DFT results

formula; system; method; remark; G(reactant complex) − G(separated reactants) at 25 °C [kJ mol⁻¹]; free energy of the adduct intermediate relative to the isolated reactants at 25 °C [kJ mol⁻¹]; G_rel of TS2 (Si–Si scission + 2 H transfers, 25 °C, zero at isolated reactants) [kJ mol⁻¹]; free energy of the product complex with respect to the isolated reactants at 25 °C [kJ mol⁻¹]
cleavage of the SiHF-Si back bond (the Si-Si bond) by aqueous HF and H₃O⁺ on an edge of a ten-atom Si cluster capped with H, representing a Si(100) face; 3 further explicit waters, etchant at 1 mol/L, its parts already together, associative path; r²SCAN-D4/SMD//B3LYP-D4; this method missed its lab check; 32.8; 52.1; 100.8; -52.2